DFT results

gas-phase reaction Ru(C2H5)Cp(CO)2 + BCl₃ → RuCpCl(CO)2 + BCl₂CH₂CH₃
functional: transition-state theory with Eckart tunneling on ωB97M-V//ωB97X-D3(BJ)
remark: not checked against measurements
log10 of the reaction probability per collision (100 °C, high-pressure limit): -10.4
log10 of the reaction probability per collision (200 °C, high-pressure limit): -9.5
log10 of the reaction probability per collision (300 °C, high-pressure limit): -8.9
log10 of the reaction probability per collision (400 °C, high-pressure limit): -8.5